DFT results

According to HSE06 ΔSCF on r2SCAN+rVV10 geometries, an N atom (in C6H16HfN2; bonded to 2 C and Hf) of the adsorbed product of the step O-H* + O-Hf(NEtMe)3* → (O)2Hf(NEtMe)2* + HNEtMe (earlier: Hf(NEtMe)4 binds at O-H and loses NEtMe as HNEtMe) on hydroxylated monoclinic HfO2(-111) surface (2.3 terminal OH/nm², 2.3 bridging OH/nm²) (areal coverage of 0.76 per square nanometer) (remark: its lab check passed, but had no case like this; the product may have lower forms) has a core-level N 1s binding energy (from the vacuum level of the adsorbate-free surface, calibrated to one measured line) of 402.68 eV.
At the HSE06 on r2SCAN geometries level, an O atom (bonded to 1 In, 1 Ga and 1 Zn; 3.46 Å from the defect) at interstitial H (charge -1; as H on metal; nearest metals In at 1.8 Å, In at 2.0 Å, Zn at 3.0 Å, Zn at 3.0 Å and Zn at 3.2 Å) in amorphous In-Ga-Zn oxide (In:Ga:Zn = 1:1:4) (remark: such values missed their lab check; a learned potential made the glass; usually not the lowest form at this charge; includes a lasting rearrangement of the glass) shows a quadrupole coupling C_Q of ¹⁷O of 5.08 MHz.
At the scalar-relativistic r2SCAN level, an isolated neutral H–Ar atom pair (minimum-energy electronic state among those found) shows a highest occupied orbital energy (0.6 Å apart) of -2.46 eV, a highest occupied orbital energy (0.7 Å apart) of -2.47 eV, a highest occupied orbital energy (0.8 Å apart) of -2.51 eV, a highest occupied orbital energy (0.9 Å apart) of -2.44 eV, a highest occupied orbital energy (1 Å apart) of -2.38 eV and a highest occupied orbital energy (1.1 Å apart) of -2.48 eV.
At the LAK on r2SCAN geometries level, an O atom (bonded to 1 In and 3 Zn; 3.92 Å from the defect) at interstitial H (charge -1; as H on metal; nearest metals Zn at 1.7 Å, Zn at 1.7 Å, In at 2.6 Å, Zn at 2.8 Å and Zn at 3.0 Å) in In-Zn-O in the amorphous phase (In:Zn at. ratio 1:3) (remark: such values missed their lab check; a learned potential made the glass; usually not the lowest form at this charge; includes a lasting rearrangement of the glass) shows a quadrupole coupling C_Q of ¹⁷O of 2.81 MHz.
At the ωB97M-V//PBE0-D3(BJ) level, the gas-phase reaction SnMe3(vinyl) → SnHMe3 + C2H2 (remark: not checked against measurements) shows an activation enthalpy at 298 K (one step) of 330.9 kJ/mol, a Gibbs energy of activation at 298 K and 1 bar (one step) of 331 kJ/mol, a Gibbs energy of activation at 500 K and 1 bar (one step) of 330 kJ/mol and a Gibbs energy of activation at 700 K and 1 bar (one step) of 329 kJ/mol.
At the r2SCAN+rVV10 level, HBr adsorption on Si(100)-2×1 with a single Cl on each atom of every dimer (adsorbed without dissociation, 0.85/nm²) shows a deformation energy of the surface of 0.00 eV, a deformation energy of the adsorbate of 0.00 eV, an interaction energy of the deformed adsorbate and surface of -0.17 eV, a nonlocal dispersion term of the adsorption energy of -0.09 eV, a zero-point energy change on adsorption of 0.01 eV and a highest harmonic wavenumber of the adsorbate of 2613 cm-1.
According to ωB97M-V without VV10//ωB97X-D3(BJ), gaseous RuBr2(CO) (name: dibromo(carbonyl)ruthenium) (remark: not checked against measurements) has a mean static electronic polarizability of 14.9 Å³.
At the r2SCAN+rVV10 level, an inhibitor layer of hexamethyldisilazane (bound by SiMe3(NHSiMe3) + H* → SiC3H9* + SiC3H11N) on amorphous Al2O3 surface with an OH density of 7.2 nm⁻² (surface cell area 1.11 nm²) (remark: this method missed its lab check on layers' densities and losses; one patch of a glass that a learned potential made; the slab has a lower form; this layer may not form) shows a reaction energy per added molecule (from 0 to 0.9 per nm²) of -0.91 eV, a reaction energy per added molecule (from 0.9 to 1.8 per nm²) of -0.96 eV, a reaction energy per added molecule (from 1.8 to 2.7 per nm²) of -0.78 eV and a reaction energy per added molecule (from 2.7 to 3.6 per nm²) of -0.14 eV.